Simulation summary

At the r2SCAN+rVV10 level, Ba₂ZnInN (space group P2₁/m, no. 11) shows a second-order elastic constant C46 of -3.1 GPa. At the r2SCAN+U level, σ-nickel pyrophosphate shows a ⟨q_Bader⟩(Ni) of 1.44 e, a ⟨q_Bader⟩(P) of 3.91 e and a ⟨q_Bader⟩(O) of -1.53 e. According to r²SCAN, La₂RuAgZn (space group P2₁/m, no. 11) has a L* of 80, a CIELAB red-green coordinate a* of 0.00, a CIELAB yellow-blue coordinate b* of 0.00 and a CIE 1976 a,b chroma of 0.00. At the r2SCAN+rVV10 level, C₉H₁₀EuN₃O₉ (space group P1̄, no. 2) shows a closest C–C contact distance of 1.38 Å and a minimum Eu–O interatomic distance of 2.31 Å. According to r²SCAN, Hf2PbC (space group P63/mmc) has an EFG Vzz (C) of 0.10 ×10²¹ V/m² and a ηQ(C) of 0.00. According to r2SCAN+rVV10, Ca₃AsBr₂Cl (space group P4/mmm, no. 123) has an effective hole mass parallel to the ab plane of 0.60 m_e and an effective hole mass along the crystallographic c axis of 0.49 m_e. According to HSE, KLa₅C₂Cl₁₀ (space group P2₁/c, no. 14) has a calculated bandgap energy of 2.85 eV. At the r²SCAN level, SnTaS₂ (space group P6₃/mmc, no. 194) shows a volume-normalised absorption cross-section of a small spherical particle in water over 400–700 nm of 20 μm²/μm³ and a volume-normalised absorption cross-section of a small spherical particle in water over 700–1350 nm of 6.2 μm²/μm³. According to r²SCAN, Ca3Ti8S16 (space group C2/m) has a minimum Ti–S interatomic distance of 2.40 Å and a minimum Ca–S interatomic distance of 2.76 Å. According to r²SCAN, Cs₃RbTe₂O₈ (space group P3̄m1, no. 164) has an EFG Vzz (Rb) of -3.24 ×10²¹ V/m², a ηQ(Rb) of 0.00, a magnitude of CQ(Rb) of 10.5 MHz, a highest pure quadrupole resonance frequency of rubidium of 5.23 MHz, an EFG Vzz (Te) of -3.53 ×10²¹ V/m² and a ηQ(Te) of 0.00. According to r²SCAN, Sc₂Pd₂Au (space group C2/c, no. 15) has a ⟨q_Bader⟩(Sc) of 1.63 e, a ⟨q_Bader⟩(Pd) of -1.00 e and a ⟨q_Bader⟩(Au) of -1.26 e. At the r²SCAN level, Ta2Ru5AlB2 (space group P4/mbm) shows a tantalum 5d density of states at the Fermi energy per eV per tantalum atom of 0.44, a ruthenium 4d density of states at the Fermi energy per eV per ruthenium atom of 0.46, an aluminum 3p density of states at the Fermi energy per eV per aluminum atom of 0.090 and a boron 2p density of states at the Fermi energy per eV per boron atom of 0.074.